DD-r²SCAN run on beta-gallium(III) oxide, complex formed by the O vacancy and H in an interstitial position, oxygen site having 4 gallium neighbours, mean distance 2.01 Å, excess of spin-up over spin-down worth 0 μB at charge +3 and 1 μB at charge +2, charge +2 relaxed to a metastable form (remark: one charge is never the lowest (negative U); the pair isn't bound at some charges; such values missed their lab check) finished: relaxation energy (charge +3, from the geometry of charge +2) = 1.25 eV, Huang Rhys factor (charge +3, from the geometry of charge +2) = 27, effective phonon energy (charge +3, along the +3/+2 configuration coordinate) = 40 meV, effective phonon energy (charge +2, along the +3/+2 configuration coordinate) = 39 meV
r²SCAN run on monoclinic HfO2 (P21/c), W on Hf's site, net spin 0 μB at charge +2 and 1 μB at charge +1 (remark: such values missed their lab check) finished: relaxation energy (charge +2, from the geometry of charge +1) = 0.83 eV, Huang Rhys factor (charge +2, from the geometry of charge +1) = 15, effective phonon energy (charge +2, along the +2/+1 configuration coordinate) = 45 meV, relaxation energy (charge +1, from the geometry of charge +2) = 0.86 eV, Huang Rhys factor (charge +1, from the geometry of charge +2) = 16, effective phonon energy (charge +1, along the +2/+1 configuration coordinate) = 45 meV
HSE06 run on rutile (titanium dioxide), Ag-on-Ti substitution, spin state with total moment 1 μB for defect charge 0 and 0 μB for defect charge -1, metastable form of the defect at charge 0 (remark: the spin is unsure; depends on the cell's size; such values missed their lab check) finished: relaxation energy (charge 0, from the geometry of charge -1) = 0.81 eV, Huang Rhys factor (charge 0, from the geometry of charge -1) = 15, effective phonon energy (charge 0, along the 0/-1 configuration coordinate) = 47 meV, relaxation energy (charge -1, from the geometry of charge 0) = 0.84 eV, Huang Rhys factor (charge -1, from the geometry of charge 0) = 15, effective phonon energy (charge -1, along the 0/-1 configuration coordinate) = 49 meV
HSE06 run on α-quartz silica, Pb-on-Si substitution, total spin moment of 1 μB in the -1 charge state and 0 μB in the -2 charge state (remark: such values missed their lab check) finished: relaxation energy (charge -1, from the geometry of charge -2) = 1.89 eV, relaxation energy (charge -2, from the geometry of charge -1) = 1.78 eV
HISS run on 4H-SiC (P63mc), In on Si's site, on the hexagonal site of Si, net spin 1 μB at charge 0 and 0 μB at charge -1 (remark: such values missed their lab check) finished: relaxation energy (charge 0, from the geometry of charge -1) = 0.34 eV, Huang Rhys factor (charge 0, from the geometry of charge -1) = 5.7, effective phonon energy (charge 0, along the 0/-1 configuration coordinate) = 52 meV, relaxation energy (charge -1, from the geometry of charge 0) = 0.43 eV, Huang Rhys factor (charge -1, from the geometry of charge 0) = 6.4, effective phonon energy (charge -1, along the 0/-1 configuration coordinate) = 60 meV
DD-r²SCAN run on β-silicon nitride, C in an interstitial position, spin state with total moment 1 μB for defect charge +1 and 2 μB for defect charge 0, metastable form of the defect at charge 0 (remark: a lower electronic state was found; such values missed their lab check) finished: relaxation energy (charge +1, from the geometry of charge 0) = 1.38 eV, Huang Rhys factor (charge +1, from the geometry of charge 0) = 16, effective phonon energy (charge +1, along the +1/0 configuration coordinate) = 79 meV, relaxation energy (charge 0, from the geometry of charge +1) = 3.03 eV, Huang Rhys factor (charge 0, from the geometry of charge +1) = 62, effective phonon energy (charge 0, along the +1/0 configuration coordinate) = 46 meV
DD-r²SCAN run on monoclinic InGaZnO4 (IGZO) (P2/m, monoclinic), Rh-on-Ga substitution, ordered cation arrangement, net magnetization 0 μB (q = +2), 1 μB (q = +1) (remark: a lower electronic state was found; such values missed their lab check) finished: relaxation energy (charge +2, from the geometry of charge +1) = 1.09 eV, Huang Rhys factor (charge +2, from the geometry of charge +1) = 29, effective phonon energy (charge +2, along the +2/+1 configuration coordinate) = 33 meV, relaxation energy (charge +1, from the geometry of charge +2) = 1.28 eV, Huang Rhys factor (charge +1, from the geometry of charge +2) = 32, effective phonon energy (charge +1, along the +2/+1 configuration coordinate) = 36 meV
HISS run on monoclinic zirconium dioxide (P2_1/c, monoclinic), Ru-on-Zr substitution, total spin moment of 2 μB in the +2 charge state and 3 μB in the +1 charge state (remark: the spin is unsure; a lower electronic state was found; such values missed their lab check) finished: relaxation energy (charge +2, from the geometry of charge +1) = 0.99 eV, Huang Rhys factor (charge +2, from the geometry of charge +1) = 23, effective phonon energy (charge +2, along the +2/+1 configuration coordinate) = 36 meV, relaxation energy (charge +1, from the geometry of charge +2) = 1.74 eV, Huang Rhys factor (charge +1, from the geometry of charge +2) = 57, effective phonon energy (charge +1, along the +2/+1 configuration coordinate) = 27 meV
HISS run on wurtzite gallium nitride (P6_3mc, hexagonal), complex formed by a Li-on-Ga substitution and H in an interstitial position, total spin moment of 2 μB in the +1 charge state and 1 μB in the 0 charge state (remark: such values missed their lab check) finished: relaxation energy (charge +1, from the geometry of charge 0) = 0.75 eV, Huang Rhys factor (charge +1, from the geometry of charge 0) = 19, effective phonon energy (charge +1, along the +1/0 configuration coordinate) = 36 meV, relaxation energy (charge 0, from the geometry of charge +1) = 0.85 eV, Huang Rhys factor (charge 0, from the geometry of charge +1) = 20, effective phonon energy (charge 0, along the +1/0 configuration coordinate) = 39 meV
r²SCAN run on zinc-blende GaAs (F-43m), Si on Ga's site next to a vacancy of As, net spin 0 μB at charge +2 and 1 μB at charge +1, in a metastable form at charge +2 (remark: one charge is never the lowest (negative U); the pair isn't bound at some charges; such values missed their lab check) finished: relaxation energy (charge +2, from the geometry of charge +1) = 0.72 eV, relaxation energy (charge +1, from the geometry of charge +2) = 0.35 eV
DD-r²SCAN run on c-boron arsenide, Co-on-B substitution, total spin moment of 2 μB in the 0 charge state and 3 μB in the -1 charge state (remark: such values missed their lab check) finished: relaxation energy (charge 0, from the geometry of charge -1) = 0.07 eV, Huang Rhys factor (charge 0, from the geometry of charge -1) = 3.4, effective phonon energy (charge 0, along the 0/-1 configuration coordinate) = 22 meV, relaxation energy (charge -1, from the geometry of charge 0) = 0.09 eV, Huang Rhys factor (charge -1, from the geometry of charge 0) = 3.7, effective phonon energy (charge -1, along the 0/-1 configuration coordinate) = 23 meV
HISS run on 3C-gallium phosphide, O-on-P substitution, total spin moment of 0 μB in the +1 charge state and 1 μB in the 0 charge state (remark: this level is far from its measurements; such values missed their lab check) finished: relaxation energy (charge +1, from the geometry of charge 0) = 0.52 eV, Huang Rhys factor (charge +1, from the geometry of charge 0) = 28, effective phonon energy (charge +1, along the +1/0 configuration coordinate) = 18 meV, relaxation energy (charge 0, from the geometry of charge +1) = 0.35 eV, Huang Rhys factor (charge 0, from the geometry of charge +1) = 20, effective phonon energy (charge 0, along the +1/0 configuration coordinate) = 17 meV